DFT results

## the gas-phase dissociation HfCl2(NH2)⁺ → HfCl2 + NH2⁺
ωB97M-V//ωB97X-D3(BJ) results
remark: not checked against measurements
dissociation energy at 0 K: 8.44 eV

## gas-phase dissociation ZnMe2(PH3)⁺ → ZnMe2⁺ + PH3
ωB97M-V//ωB97X-D3(BJ) results
remark: not checked against measurements
dissociation energy at 0 K: 1.04 eV

## ReO₂Cl⁻ + Cl dissociation channel of isolated ReO₂Cl₂⁻
ωB97M-V//ωB97X-D3(BJ) results
remark: not checked against measurements
dissociation energy at 0 K: 3.64 eV

## gas-phase unimolecular decomposition of the P(NCO)₃ cation to the P(NCO)₂ cation and neutral NCO
ωB97M-V//ωB97X-D3(BJ) results
remark: not checked against measurements
dissociation energy at 0 K: 2.24 eV

## gas-phase dissociation Hf(SiH3)(OMe)3⁺ → Hf(OMe)3⁺ + SiH3
ωB97M-V//ωB97X-D3(BJ) results
remark: not checked against measurements
dissociation energy at 0 K: 0.92 eV

## gas-phase dissociation BCl2(acac)⁻ → BCl(acac) + Cl⁻, acac: acetylacetonato
ωB97M-V//ωB97X-D3(BJ) results
remark: not checked against measurements
dissociation energy at 0 K: 1.14 eV

## O⁺ elimination from RhO(OH)⁺ in vacuum to yield Rh(OH)
ωB97M-V//ωB97X-D3(BJ) results
remark: not checked against measurements
dissociation energy at 0 K: 8.23 eV

## gas-phase dissociation AlCl(NHMe)⁺ → Al(NHMe) + Cl⁺
ωB97M-V//ωB97X-D3(BJ) results
remark: not checked against measurements
dissociation energy at 0 K: 9.13 eV

## the gas-phase dissociation AuI2⁺ → AuI⁺ + I
ωB97M-V//ωB97X-D3(BJ) results
remark: not checked against measurements; a ground state's spin is unsure
dissociation energy at 0 K: 1.93 eV

## unimolecular decomposition of the isolated YBr₂(NH₂) cation to YBr₂ + NH₂⁺
ωB97M-V//ωB97X-D3(BJ) results
remark: not checked against measurements
dissociation energy at 0 K: 6.41 eV

## the gas-phase dissociation B(GeH3)Cl2⁻ → B(GeH3)Cl⁻ + Cl
ωB97M-V//ωB97X-D3(BJ) results
remark: not checked against measurements; a ground state's spin is unsure
dissociation energy at 0 K: 4.72 eV

## loss of O⁻ from gaseous CdO⁻ leaving a neutral Cd atom
ωB97M-V//ωB97X-D3(BJ) results
remark: not checked against measurements
dissociation energy at 0 K: 1.41 eV

## OsCl₄⁻ + O dissociation channel of isolated OsOCl₄⁻
ωB97M-V//ωB97X-D3(BJ) results
remark: not checked against measurements; far from the other functionals
dissociation energy at 0 K: 4.24 eV

## anion dissociation (GaHI₂⁻ → GaHI + I⁻, gas phase)
ωB97M-V//ωB97X-D3(BJ) results
remark: not checked against measurements
dissociation energy at 0 K: 1.61 eV

## anion dissociation (InH₃(C₂H₄)⁻ → InH₂(C₂H₄) + H⁻, gas phase)
ωB97M-V//ωB97X-D3(BJ) results
remark: not checked against measurements
dissociation energy at 0 K: 2.73 eV

## SbF₂⁻ + Cl dissociation channel of isolated SbF₂Cl⁻
ωB97M-V//ωB97X-D3(BJ) results
remark: not checked against measurements
dissociation energy at 0 K: 3.63 eV

## the gas-phase dissociation CrO2Cl(NH2)⁻ → CrO2Cl + NH2⁻
ωB97M-V//ωB97X-D3(BJ) results
remark: not checked against measurements; unsure, as CCSD(T) disagrees; the double hybrid and the other functionals disagree
dissociation energy at 0 K: 5.20 eV

## the gas-phase dissociation Ru(cod)(CO)2⁺ → Ru(CO)2 + cod⁺, cod: 1,5-cyclooctadiene
ωB97M-V//ωB97X-D3(BJ) results
remark: not checked against measurements
dissociation energy at 0 K: 4.98 eV

## anion dissociation (OsO₂F⁻ → OsOF + O⁻, gas phase)
ωB97M-V//ωB97X-D3(BJ) results
remark: not checked against measurements; unsure, as CCSD(T) disagrees
dissociation energy at 0 K: 6.95 eV

## the gas-phase dissociation Mo(NtBu)Me⁺ → Mo(NtBu)⁺ + CH3
ωB97M-V//ωB97X-D3(BJ) results
remark: not checked against measurements
dissociation energy at 0 K: 2.46 eV

## gas-phase dissociation ZrCl2(OEt)⁻ → ZrCl(OEt) + Cl⁻
ωB97M-V//ωB97X-D3(BJ) results
remark: not checked against measurements; a ground state's spin is unsure
dissociation energy at 0 K: 2.78 eV

## gas-phase dissociation InH(OtBu)⁺ → In(OtBu) + H⁺
ωB97M-V//ωB97X-D3(BJ) results
remark: not checked against measurements
dissociation energy at 0 K: 7.72 eV

## gas-phase dissociation SiH3(NEtMe)⁺ → SiH3⁺ + NEtMe
ωB97M-V//ωB97X-D3(BJ) results
remark: not checked against measurements
dissociation energy at 0 K: 3.82 eV

## the gas-phase dissociation SiMe2I2⁺ (rearranged) → SiMe2I⁺ + I
ωB97M-V//ωB97X-D3(BJ) results
remark: not checked against measurements
dissociation energy at 0 K: 1.00 eV

## gas-phase dissociation hmds⁻ → (CH3)2SiNSi(CH3)3⁻ + CH3, parent molecule: bis(trimethylsilyl)aminyl radical
ωB97M-V//ωB97X-D3(BJ) results
remark: not checked against measurements
dissociation energy at 0 K: 3.80 eV

## gas-phase reaction CH₂ClI⁻ (weakly bound complex) → CHClI + H⁻
ωB97M-V//ωB97X-D3(BJ) results
remark: not checked against measurements
dissociation energy at 0 K: 4.49 eV

## gas-phase cleavage of the parent ion PH₂F⁺ into the fragment ion PHF⁺ and atomic H
ωB97M-V//ωB97X-D3(BJ) results
remark: not checked against measurements
dissociation energy at 0 K: 2.56 eV

## the gas-phase dissociation MnOBr⁺ (rearranged) → MnO + Br⁺
ωB97M-V//ωB97X-D3(BJ) results
remark: not checked against measurements
dissociation energy at 0 K: 5.43 eV

## the gas-phase dissociation TaCl2(NH2)⁻ → TaCl2 + NH2⁻
ωB97M-V//ωB97X-D3(BJ) results
remark: not checked against measurements; a ground state's spin is unsure
dissociation energy at 0 K: 4.72 eV

## the gas-phase dissociation S(O)H2⁺ → S(O)H⁺ + H
ωB97M-V//ωB97X-D3(BJ) results
remark: not checked against measurements
dissociation energy at 0 K: 2.37 eV

## the gas-phase dissociation AlClI⁺ → AlCl⁺ + I
ωB97M-V//ωB97X-D3(BJ) results
remark: not checked against measurements
dissociation energy at 0 K: 3.22 eV

## gas-phase dissociation PH2(OiPr)⁺ → PH2⁺ + OiPr
ωB97M-V//ωB97X-D3(BJ) results
remark: not checked against measurements
dissociation energy at 0 K: 4.51 eV